compound; case; method; result
gaseous SiHFCl; name: chlorofluorosilyl radical; ωB97X-D3(BJ); "net Hirshfeld spin population at the F site 0.06; net Hirshfeld spin population at the Cl site 0.11"
gaseous SiH2F(NsBu2)⁺; doublet, cation of: (di-sec-butylamino)fluorosilane; ωB97X-D3(BJ); "net Hirshfeld spin population at the F site 0.01; Hirshfeld spin population on the di-sec-butylamido ligand 0.93"
gaseous GaHFCl⁺; doublet, cation of: chlorofluorohydridogallium; ωB97X-D3(BJ); "net Hirshfeld spin population at the F site 0.02; net Hirshfeld spin population at the Cl site 0.97"
gaseous SiFCl2Br⁺; doublet, cation of: bromodichlorofluorosilane; ωB97X-D3(BJ); "net Hirshfeld spin population at the F site 0.00; lowest integrated spin density on a single Cl atom (Hirshfeld partitioning) 0.00; maximum Hirshfeld spin population ρs(Cl) 0.28; net Hirshfeld spin population at the Br site 0.71"